Computed values

At the DFT-PBEsol level, rock salt AlN with Zn on 6.25% of the cation sites and Mo on 2.08% of the cation sites (stress-free, one quasi-random Al44Zn3MoN48 cell) (remark: not checked against measurements) shows a lattice constant a of 4.072 Å. According to HISS, P on the Al site in α-Al2O3 [No. 167] (μ_tot(q = -1) = 1 μB, μ_tot(q = -2) = 0 μB) (remark: this method missed its lab check) has a (-/2-) level relative to the valence band maximum of 6.85 eV and a (-/2-) level's depth below the conduction band minimum of 2.59 eV. At the HISS level, a vacancy of Ga in beta-Ga2O3 [C2/m] (on the Ga site with 4 O neighbours at a mean 1.84 Å, net spin 3 μB at charge +2 and 2 μB at charge +1) (remark: the same atoms are lower as another defect; the spin is unsure) shows a configuration-coordinate difference ΔQ between the q = +2 and q = +1 equilibrium geometries of 3.07 amu^½ Å and a largest atomic displacement between the +2 and +1 charge states of 0.27 Å. At the HSE06 on r2SCAN geometries level, an O atom (neighbours In at 2.06 Å (which has 5 O), In at 2.13 Å (5 O), In at 2.21 Å (5 O), In at 2.45 Å (5 O); 2.4 Å from the defect) at an O vacancy (charge +2; the missing O was bonded to 2 In and 2 Ga; nearest metals Ga at 2.2 Å, In at 2.3 Å, In at 2.5 Å, Ga at 2.8 Å and Zn at 3.3 Å) in a-InGaZnO (In:Ga:Zn = 4:1:1) (remark: such values missed their lab check; a learned potential made the glass; includes a lasting rearrangement of the glass) shows a ¹⁷O QCC (C_Q) of 3.24 MHz and an electric field gradient asymmetry parameter of 0.66. At the PBEsol on HSE06 geometries level, C on the Si site in beta-Si3N4 (charge -1, spin 1/2, about C1 symmetry, nucleus: C with 3 N at 1.44 to 1.46 Å, part of the defect and with the most spin) (remark: this charge is never the stable one) shows an isotropic ¹³C hyperfine coupling constant of 134 MHz, an anisotropic ¹³C HFC A_aniso (A∥ = A_iso + 2A_aniso) of 67.1 MHz and an atomic spin population (Voronoi partitioning) of 0.554 electrons. According to CCSD(T)//ωB97X-D3(BJ), ReF⁺ formation from gas-phase ReF2 (e⁻ + ReF2 → ReF⁺ + F + 2e⁻) (remark: not checked against measurements) has a 0 K thermochemical threshold energy of 13.57 eV. At the DD-PBE0 on HSE06 geometries level, Al on Si's site in α-quartz SiO2 [P3221] (charge 0, spin 1/2, about C1 symmetry) (remark: HSE06, which gave the structure, may spread the hole too far) shows a total spin population on the Al atoms of -0.01 electrons, a total spin population on the O atoms of 1.02 electrons and a total spin population on the Si atoms of -0.01 electrons. According to harmonic transition-state theory on RPBE//rev-vdW-DF2, CH3CH2OH(ads) → CH3CHOH(ads) + H(ads) on Rh(111) at a CO precoverage of 9.9 nm⁻² (slab cell with a surface area of 1.01 nm²) (remark: includes a transfer of charge that depends on the cell, and is probably overstated; the barrier may be too high, as the path starts above the reactants' lowest state; the barrier may be too low, as DFT didn't follow the whole path) has a log10 of the site-normalized backward rate constant in s⁻¹ at unit coverages, 300 °C of 1.9. According to DFT-r2SCAN, amorphous Ta2O5 with one added Ru atom (+3 charge state, average over supercells) (remark: not checked against measurements; a learned potential made the glass; a lower path may be missing) has an energy barrier to migrate 10 Å from the most stable site of 2.40 eV. According to transition-state theory on PBEsol with r2SCAN+rVV10's prefactor, a single Cu adatom at an A-type step on Cu(111) with In in every other edge site (remark: the same calculation in r2SCAN+rVV10 missed its lab check on barriers; the adatom is metastable, as it's lower once it enters or rearranges the surface; the added element's arrangement is assumed) has a k_edge per path for hopping along the step foot (T = 25 °C) of 1.1e+07 s⁻¹, a k_edge per path for hopping along the step foot (T = 100 °C) of 1.4e+08 s⁻¹, a k_edge per path for hopping along the step foot (T = 250 °C) of 2.5e+09 s⁻¹ and a k_edge per path for hopping along the step foot (T = 400 °C) of 1.2e+10 s⁻¹. According to r2SCAN + T-matrix and Boltzmann transport, Mg on the B site in zinc-blende BN (defect conc. 1E20/cm3, q = +1, 2 unpaired e⁻, excl. free-carrier scattering) (remark: this method missed its lab check on dopants that give free carriers; the defect's scattering is probably a little low; leaves out scattering by the defect's spin or reorientation; rough, as its spin state depends on the k-points; sensitive to a small gap between the defect's levels) has a mean phonon-defect scattering rate τ⁻¹ at a frequency of 3 THz of 0.42 ns⁻¹, a mean phonon-defect scattering rate τ⁻¹ at a frequency of 4 THz of 1.6 ns⁻¹, a mean phonon-defect scattering rate τ⁻¹ at a frequency of 6 THz of 16 ns⁻¹, a mean phonon-defect scattering rate τ⁻¹ at a frequency of 8 THz of 270 ns⁻¹, a mean phonon-defect scattering rate τ⁻¹ at a frequency of 12 THz of 120 ns⁻¹ and a mean phonon-defect scattering rate τ⁻¹ at a frequency of 16 THz of 120 ns⁻¹. At the RPBE ΔSCF on r2SCAN+rVV10 geometries level, a C atom (bonded to 2 N, and to Ti of the surface) of intact adsorbed 1,3-dimethylimidazol-2-ylidene on clean (100) surface of TiN (adsorbed at an areal density of 0.86/nm²) (remark: not checked against measurements; the hole is probably overscreened in this small cell) shows a core-level C 1s binding-energy shift (relative to C bonded to 2 N in gaseous IMe, after adding the adsorbate-free surface's work function) of -1.65 eV.